First-principles data

formula	space group	case	theory	remark	result
(100)-oriented perovskite bismuth indate surface	Pna21	6.0 Å film	PBEsol+D3	-	theoretical smallest direct gap 2.546 eV
Mo-Pt-Ni compound MoPt3Ni3	P63/m	-	optPBE-vdW	-	density of states within about 0.4 eV of the Fermi level 0.997 states/eV per atom
Mg2FeCo3	R-3m	Ga substituting for Co, 1 in 12	PBEsol	-	substitution energy -0.78 eV
2H-barium nickelate	P63/mmc	tantalum-on-nickel substitution (Ta_Ni), 1 in 6	PBEsol	-	net spin moment of the cell 1 μB; largest spin moment on one atom 0.315 μB
Ti-Ta-Mo-Rh compound TiTaMoRh	F-43m	(110) surface plane, 11.1 Å film	optB88-vdW	doubtful: it includes the strain energy of another functional's geometry	surface energy 2.70 J/m²
YSc2N3	Pmmn	C substituting for N (next to 4 Sc and 2 Y), 8.33% C	optPBE-vdW	doubtful	net spin moment of the cell 0.266 μB; largest spin moment on one atom 0.061 μB
Ti-Co-Ga compound Ti2Co3Ga	P-3m1	(10-10) surface plane, 3.5 Å film	WC	doubtful: it includes the strain energy of another functional's geometry	surface energy 2.74 J/m²
(100)-oriented CaAg2GeS4 surface	I222	13.5 Å film	HSE06	-	theoretical smallest direct gap 1.883 eV